- PdSi [Pnma], Cl at a vacancy of Si near Si on Pd's site: PBEsol (remark: not checked against measurements) formation energy relative to that of off-center Cl on Pd's site -0.34 eV